Computed values

When a sheet of C (-1% uniaxial strain in its plane, at right angles to a shortest lattice vector) is calculated with LDA, the calculated E_gap is 0.00 eV.